Simulation summary

PET-OMat-S (machine-learned potential) gives Ag₂HgSiS₂Te₂ (space group Aem2, orthorhombic) a formation energy per atom of -0.21 eV atom⁻¹.

GGA-PBEsol gives SrB₂PbSe₆ (space group R-3, rhombohedral) a density of states within about 0.2 eV of the Fermi energy of 0.228 states/eV per atom.

MACE-MPA-0 (machine-learned potential) gives Mo₂CrRhN (space group P4/mmm, tetragonal) a compression modulus of 254 GPa.

r²SCAN gives Hg₂PoTe (space group P4/mmm, tetragonal) (+3% strain along [110], no Poisson relaxation) a density of states within about 0.2 eV of the Fermi energy of 0.617 states/eV per atom, an avg. Fermi velocity vF of 7.187 10⁵ m/s and a uniaxial stress (+ tensile, − compressive) of 2.071 GPa.

TASK predicts that Ce2CN2O2 (space group P-3m1) (on the lattice of Yb2CN2O2) has a magnetization M of 0.29 Bohr magnetons per atom.

HSEsol predicts that Sc₂OsAu (space group P4/mmm, tetragonal) has a compression modulus of 144 GPa.

HSE predicts that MgMnCoPt (space group F-43m, cubic) has a magnetization M of 1.42 Bohr magnetons per atom.

rev-vdW-DF2 gives Sn2PtS6 (space group C2/m) a cell volume per atom of 21.5 Å³ per atom.

GGA-PBEsol gives CaSn2Se3 (space group Immm) a formation energy per atom of -0.95 eV atom⁻¹.

GGA-PBEsol predicts that Ge₂Si₂C (space group Imm2, orthorhombic) (at p = 8 GPa) has a calculated bandgap of 0.00 eV.

GGA-PBEsol predicts that europium hydride chloride (space group P4/nmm, tetragonal) (-0.5% [110] uniaxial strain) has a cell volume per atom of 17.3 Å³ per atom.

mBJ predicts that ordered Mg₀.₂Zn₀.₈S₀.₂Se₀.₈ (space group R3m, rhombohedral) has a calculated bandgap of 2.94 eV.